We ran SevenNet-l3i5 (machine-learned potential) on Nb4InC3 (space group P63/mmc) (uniaxial strain ∥ [0001]: -1.6%) and found that its mean atomic volume is 13.5 Å³/atom.